First-principles data

- Sc2O2ClBr in Pmm2, #25, isolated sheet, 2 layers: rVV10 mean electron mass 1.21 electron masses
- LuSb5TeO12 in P1, #1: SOGGA11 mean electron mass 1.67 electron masses